compound, system, functional, remark, total spin magnetization in charge state +1 [μB], "minimum bond length at the Cl atom (Cl–Zn bond), charge state +1 [Å]", "IAO charge of the Cl atom, charge state +1 [e]"
V_O + Cl near the interface of a-Al₂O₃ on a-InGaZnO₄, "a-InGaZnO₄ side of interface 1, d = 6.4 Å", HSE06 hybrid DFT, one site in one model, 0.00, 2.386, -0.36